formula  symmetry  theory  remark  result
Sc₃RhGaAl₂Ge₂  Amm2  r2SCAN  -  formation energy -0.91 eV per atom
SrTiPt₂Al  I4̄m2  r2SCAN  metallic, and in good metals electrons carry most of the heat  electronic thermal conductivity by Wiedemann Franz at 300 K 9.2 W/(m K); bulk over shear modulus 3.42; longitudinal sound speed 4.02 km/s; transverse sound speed 1.84 km/s; mean sound speed 2.07 km/s; Debye temperature 227 K; minimum lattice thermal conductivity 0.58 W/(m K)